F on O's site in amorphous InGaZnO4, charge -1, as a fluoride ion, with two electrons trapped near it, with F bonded to Zn at 1.98 Å, Ga at 1.98 Å by DFT (r2SCAN) (remark: a learned potential made the glass) -> harmonic frequency of the defect's highest localized mode with the host clamped 446 cm⁻¹, Bader effective charge of that F -0.81 e